First-principles data

Thallium at the cadmium position in tetragonal CdIn2O4 in No. 141 (on 1 of 4 sublattice sites) was studied in PET-OMat-S (machine-learned potential), where its substitution energy equals 1.23 eV.
Iron at the zinc position (site 3 of 4) in orthorhombic MgZn2O3 in No. 38 (on 1 of 8 sublattice sites) was studied in vdW-DF (remark: doubtful: it includes the strain energy of another functional's geometry), where its substitution energy equals 1.16 eV.
Yttrium at the magnesium position in NiAs-type MgTe in No. 194 (on 1 of 18 sublattice sites) was studied in HSE06 (remark: doubtful: it includes the strain energy of another functional's geometry), where its substitution energy equals -0.74 eV.
Bismuth at the zirconium position (site 1 of 2) in rhombohedral Hf3Zr4TaN8 in No. 166 (on 1 of 8 sublattice sites) was studied in HSE06, where its substitution energy equals 7.50 eV.
Within r2SCAN, thallium at the aluminum position in monoclinic YAg8Al4 in No. 12 (on 1 of 8 sublattice sites) is found to have a substitution energy of 1.32 eV.
Within r2SCAN, lead at the titanium position in rhombohedral BaTiO3 (on 1 of 7 sublattice sites) is found to have a substitution energy of 7.72 eV.
Zirconium at the niobium position in trigonal TaNbN in No. 164 (on 1 of 8 sublattice sites) was studied in r2SCAN+SOC, where its substitution energy equals -0.66 eV.
Lutetium at the yttrium position in tetragonal Mg3YPd4 in No. 123 (on 1 of 4 sublattice sites) was studied in PBEsol, where its substitution energy equals -0.15 eV.
Within r2SCAN, chlorine at the fluorine position (3-fold site) in rhombohedral LiSr3Be3B3O9F4 in No. 160 (on 1 of 8 sublattice sites) is found to have a substitution energy of 4.50 eV.
Within r2SCAN, tin at the niobium position in tetragonal KNaEuNbO5 in No. 129 (on 1 of 4 sublattice sites) is found to have a substitution energy of 6.75 eV.
Ta substituting for Y in YAlO3 in Pnma (1 in 8) was studied in mBEEF (remark: doubtful: it includes the strain energy of another functional's geometry), where its substitution energy equals 7.24 eV.
Within r2SCAN, tungsten at the tantalum position (site 1 of 4) in tetragonal Ta5Mo3 in No. 107 (on 1 of 20 sublattice sites) is found to have a substitution energy of 0.01 eV.
Within r2SCAN, silver at the cadmium position in orthorhombic Cd2Zn3O5 in No. 44 (on 1 of 6 sublattice sites) is found to have a substitution energy of 2.94 eV.
Gold at the iron position in cubic FeSi in No. 221 (on 1 of 16 sublattice sites) was studied in SevenNet-l3i5 (machine-learned potential), where its substitution energy equals 3.88 eV.
Nickel at the iron position in tetragonal Fe2B in No. 140 (on 1 of 16 sublattice sites) was studied in HSE06 (remark: doubtful), where its substitution energy equals 0.17 eV.
Pt substituting for Ag in Ag2ZnSnS4 in I-42m (1 in 8) was studied in LDA (remark: doubtful: it includes the strain energy of another functional's geometry), where its substitution energy equals 0.94 eV.
Within HSE06, lithium at the zinc position (site 3 of 4) in rhombohedral BeZn4Te5 in No. 160 (on 1 of 16 sublattice sites) (remark: doubtful: it includes the strain energy of another functional's geometry) is found to have a substitution energy of 0.43 eV.
Antimony at the titanium position (site 3 of 3) in monoclinic PbTi3O7 in No. 11 (on 1 of 12 sublattice sites) was studied in SevenNet-l3i5+D3(BJ) (machine-learned potential), where its substitution energy equals 5.74 eV.
Within MACE-MPA-0+D3(BJ) (machine-learned potential), chlorine at the selenium position (site 4 of 4) in monoclinic KLaGeSe4 in No. 4 (on 1 of 16 sublattice sites) is found to have a substitution energy of -0.69 eV.
Within r2SCAN+D3(BJ), bismuth at the sulfur position (site 1 of 2) in monoclinic SrCa5S6 in No. 12 (on 1 of 18 sublattice sites) is found to have a substitution energy of 5.16 eV.
Manganese at the palladium position (site 3 of 4) in keithconnite (Pd20Te7) (on 1 of 20 sublattice sites) was studied in HSE06, where its substitution energy equals -0.28 eV.
Ge substituting for Sb in K2Pb2AsSb in P3m1 (1 in 4) was studied in r2SCAN, where its substitution energy equals 1.17 eV.
Tungsten at the titanium position (8-fold site) in hexagonal Ti5Sb3 in No. 193 (on 1 of 20 sublattice sites) was studied in PBEsol, where its substitution energy equals 1.90 eV.
Bi substituting for Te (site 2 of 7) in Cd2Hg2Zn3Te7 in Cm (1 in 21) was studied in HSE06 (remark: doubtful: it includes the strain energy of another functional's geometry), where its substitution energy equals 2.06 eV.